Simulation summary

| compound | system | method | remark | result |
|---|---|---|---|---|
| gas-phase conversion of Al(C2H5)I2 to AlI3 via protonolysis by HI with release of C2H6 | - | transition-state theory with Eckart tunneling on PW6B95-D3(BJ)//ωB97X-D3(BJ) | the same calculation in ωB97M-V missed its lab check on rates | log₁₀[k∞(100 °C)/(cm³ molec⁻¹ s⁻¹)] -15.7; log₁₀[k∞(200 °C)/(cm³ molec⁻¹ s⁻¹)] -15.3; log₁₀[k∞(300 °C)/(cm³ molec⁻¹ s⁻¹)] -15.0; log₁₀[k∞(400 °C)/(cm³ molec⁻¹ s⁻¹)] -14.8 |
| gas-phase protolysis Ru(CH3)Cp(CO)2 + N2H4 → Ru(NH2NH)(CH3)(CO)2 + CpH | - | transition-state theory with Eckart tunneling on PW6B95-D3(BJ)//ωB97X-D3(BJ) | the same calculation in ωB97M-V missed its lab check on rates | log₁₀[k∞(100 °C)/(cm³ molec⁻¹ s⁻¹)] -30.3; log₁₀[k∞(200 °C)/(cm³ molec⁻¹ s⁻¹)] -27.1; log₁₀[k∞(300 °C)/(cm³ molec⁻¹ s⁻¹)] -24.9; log₁₀[k∞(400 °C)/(cm³ molec⁻¹ s⁻¹)] -23.4 |
| the gas-phase ligand exchange Ni(dmap)2 + SiH(CH3)3 → NiH(dmap) + Si(CH3)3(OCH(CH2N(CH3)2)(CH3)) | dmap: 1-dimethylamino-2-propoxide | transition-state theory with Eckart tunneling on r2SCAN-D4//ωB97X-D3(BJ) | not checked against measurements; needs a change of spin, so may be far slower; another path, which needs no crossing of spins, may set the rate | log₁₀ k∞ at 100 °C (triplet PES, k∞ in cm³ molec⁻¹ s⁻¹) -22.7; log₁₀ k∞ at 200 °C (triplet PES, k∞ in cm³ molec⁻¹ s⁻¹) -21.1; log₁₀ k∞ at 300 °C (triplet PES, k∞ in cm³ molec⁻¹ s⁻¹) -20.0; log₁₀ k∞ at 400 °C (triplet PES, k∞ in cm³ molec⁻¹ s⁻¹) -19.2 |
| vapor-phase abstraction reaction of (ethylbenzene)(1,3-butadiene)ruthenium with F to Ru(cyclo[C(CHCH3)CHCHCHCHCH])(CH2CHCHCH2) + HF | PhEt: ethylbenzene | transition-state theory with Eckart tunneling on ωB97M-V//ωB97X-D3(BJ) | not checked against measurements; in ωB97M-V at 300 °C it's limited by collisions, so only an upper bound; overstated, as the saddle lies below the reactants | log₁₀[k∞(100 °C)/(cm³ molec⁻¹ s⁻¹)] -9.3; log₁₀[k∞(200 °C)/(cm³ molec⁻¹ s⁻¹)] -9.2; log₁₀[k∞(300 °C)/(cm³ molec⁻¹ s⁻¹)] -9.2; log₁₀[k∞(400 °C)/(cm³ molec⁻¹ s⁻¹)] -9.2 |
| gas-phase ligand exchange Cu(iPr-amd) + SiCl4 → CuCl + SiCl3N(C(CH3)(NCH(CH3)2))(CH(CH3)2) | iPr-amd: N,N'-diisopropylacetamidinate | transition-state theory with Eckart tunneling on PW6B95-D3(BJ)//ωB97X-D3(BJ) | not checked against measurements; overstated, as the saddle lies below the reactants; the pair may be trapped as a complex | log₁₀[k∞(100 °C)/(cm³ molec⁻¹ s⁻¹)] -15.4; log₁₀[k∞(200 °C)/(cm³ molec⁻¹ s⁻¹)] -15.5; log₁₀[k∞(300 °C)/(cm³ molec⁻¹ s⁻¹)] -15.6; log₁₀[k∞(400 °C)/(cm³ molec⁻¹ s⁻¹)] -15.6 |
| homogeneous gas reaction in which Pt(CH2CHCH2)2 oxidatively adds N2H4 to afford Pt(CH2CHCH2)2(NH2)2 | - | transition-state theory with Eckart tunneling on PW6B95-D3(BJ)//ωB97X-D3(BJ) | the same calculation in ωB97M-V missed its lab check on rates; spin-contaminated; may be far slower at low pressure | log₁₀[k∞(100 °C)/(cm³ molec⁻¹ s⁻¹)] -44.2; log₁₀[k∞(200 °C)/(cm³ molec⁻¹ s⁻¹)] -37.8; log₁₀[k∞(300 °C)/(cm³ molec⁻¹ s⁻¹)] -33.5; log₁₀[k∞(400 °C)/(cm³ molec⁻¹ s⁻¹)] -30.5 |
| the gas-phase protolysis WBr3I2 + HI → WBr2I3 + HBr | - | transition-state theory with Eckart tunneling on r2SCAN-D4//ωB97X-D3(BJ) | the same calculation in ωB97M-V missed its lab check on rates; strong spin-orbit coupling is left out | log₁₀[k∞(100 °C)/(cm³ molec⁻¹ s⁻¹)] -15.6; log₁₀[k∞(200 °C)/(cm³ molec⁻¹ s⁻¹)] -15.2; log₁₀[k∞(300 °C)/(cm³ molec⁻¹ s⁻¹)] -15.0; log₁₀[k∞(400 °C)/(cm³ molec⁻¹ s⁻¹)] -14.7 |
| the gas-phase abstraction Rh(MeCp)(chd) + O → Rh(cyclo[C(CH2)CHCHCHCH])(chd) + OH | chd: 1,3-cyclohexadiene | transition-state theory with Eckart tunneling on PW6B95-D3(BJ)//ωB97X-D3(BJ) | not checked against measurements; in ωB97M-V at 300 °C it's limited by collisions, so only an upper bound; a far lower saddle may exist; overstated, as the saddle lies below the reactants; the pair may be trapped as a complex | log₁₀[k∞(100 °C)/(cm³ molec⁻¹ s⁻¹)] -9.2; log₁₀[k∞(200 °C)/(cm³ molec⁻¹ s⁻¹)] -9.2; log₁₀[k∞(300 °C)/(cm³ molec⁻¹ s⁻¹)] -9.2; log₁₀[k∞(400 °C)/(cm³ molec⁻¹ s⁻¹)] -9.1 |